Simulation summary

interstitial H near the interface of SiO2 on relaxed Si0.5Ge0.5(001), 1.0 Å deep in a-SiO2 from interface 2, 1 Ge + 1 Si bonded in charge state +1, 1 Si bonded in charge state -1 by DFT-HSE06 (remark: one site in one model; a metastable level; this method missed its lab check) → +1/0 trap level above the Si0.5Ge0.5 valence band edge 0.58 eV, depth of the (+1/0) level below the Si0.5Ge0.5 conduction band minimum 0.34 eV, thermodynamic transition level ε(+1/0) relative to the valence band maximum of amorphous SiO2 4.85 eV, trap level (+1/0) below E_C of a-SiO2 2.62 eV, 0/-1 trap level above the Si0.5Ge0.5 valence band edge 0.57 eV, depth of the (0/-1) level below the Si0.5Ge0.5 conduction band minimum 0.36 eV
V_Si near the interface of a pseudomorphic Si0.5Ge0.5 epilayer on Si(001), site with 4 bonded Si neighbours, 7.5 Å into Si from interface 1 by HISS (remark: one site in one model; one charge is only metastable; the same calculation in HSE06 missed its lab check) → +2/+1 trap level above the Si0.5Ge0.5 valence band edge -0.34 eV, +1/0 trap level above the Si0.5Ge0.5 valence band edge -0.07 eV